| Formula | Symmetry | Theory | Remark | Highest Γ-point phonon frequency [cm-1] |
|---|---|---|---|---|
| YSc4N5 | Immm | PET-MAD-S 1.6 (machine-learned potential) | without LO-TO splitting | 643 |